r2SCAN meta-GGA predicts that an O atom (bonded to 3 In and 1 Zn; 2.77 Å from the defect) at an O vacancy holding two H (charge +2; as one H on metal and a hydroxyl; the missing O was bonded to 3 In and 1 Zn; nearest metals In at 1.8 Å, Zn at 2.0 Å, In at 2.4 Å, In at 2.6 Å and Ga at 3.5 Å) in amorphous InGaZnO₄ (remark: not checked against measurements; a learned potential made the glass; includes a lasting rearrangement of the glass; without the cell's charged background, about 0.2 eV higher per unit of positive charge; with the core hole its sign may differ) has an initial-state O 1s binding-energy shift (relative to its element's mean in the defect-free film) of 0.55 eV and an initial-state O 1s binding-energy shift (relative to the same atom without the defect) of 0.43 eV.